{"compound": "bridgmanite (MgSiO3)", "space_group": "Pnma, no. 62", "system": "Bi_Mg, 1 in 8", "method": "LDA", "remark": "doubtful: it includes the strain energy of another functional's geometry", "substitution energy E_sub [eV]": 9.47}
{"compound": "Sc2CoSiGe", "space_group": "C2/m, no. 12", "system": "Zr_Sc (6-fold site), 1 in 12", "method": "PBEsol", "substitution energy E_sub [eV]": 0.02}